[DFT (r2SCAN)] Ru₅Mo₃(11-20) surface (space group P-6m2, no. 187), 5.5 Å thick: theoretical bandgap = 0.00 eV
[DFT (PBEsol)] Zn₃Ni₂Ti₂(10-11) surface (space group R-3m, no. 166), 10.7 Å thick: theoretical bandgap = 0.00 eV
[hybrid DFT (HSE06)] CuPd₂Pt(0 0 1) surface (space group Cmcm, no. 63), 5.7 Å thick: theoretical bandgap = 0.00 eV
[EV93] AuAgRb₂Cs₂P₂ (space group C2, no. 5): theoretical bandgap = 1.32 eV
[HSE03+SOC] W2CoPt (space group I4/mmm): theoretical bandgap = 0.00 eV
[PBEsol+DMFT] Y2FeGa6 (space group Fm-3m): theoretical bandgap = 0.00 eV
[r2SCAN+rVV10] Al₃GaN₂P₂ (space group P3m1, no. 156): theoretical bandgap = 0.00 eV
[hybrid DFT (HSE06)] WTi₂P₂ (space group P4/mbm, no. 127): theoretical bandgap = 0.00 eV